First-principles data

## orthorhombic Nd<sub>2</sub>Bi<sub>2</sub>Ti<sub>3</sub>O<sub>12</sub> [Aea2, orthorhombic]
HSE06 results
average volume per atom: 12.7 Å³ per atom